| crystal | case | functional | remark | result |
|---|---|---|---|---|
| the gas-phase dissociation ScMe2(OH)⁺ → ScMe(OH) + CH3⁺ | - | ωB97M-V//ωB97X-D3(BJ) | not checked against measurements | dissociation energy at 0 K 4.55 eV |
| bare Al(111) | C atom (in CH3; bonded to 3 H, and to Al of the surface) of reacted InMe3 (split into C2H6In (on Al) and CH3 (on Al)), coverage 0.91 per nm² | RPBE ΔSCF on r²SCAN+rVV10 geometries | not checked against measurements; other products may be lower | core-level C 1s binding-energy shift (relative to C bonded to 3 H and In in gaseous InMe3, after adding the adsorbate-free surface's work function) -2.19 eV |